First-principles data

BaK4P2 (space group R3m) / GGA-PBEsol / degree of compensation of positive thermal expansion by NTE modes at room temperature, calculated with PBEsol 0.0 % / PBEsol adiabatic pressure derivative of temperature (∂T/∂p)_S at room temperature 22.6 K/GPa
Li4P2Zn (space group R-3m) / GGA-PBEsol / degree of compensation of positive thermal expansion by NTE modes at room temperature, calculated with PBEsol 0.0 % / PBEsol Bα² (bulk modulus B at 0 K, mean linear CTE α at room temperature) 43.9 J/(m³ K²)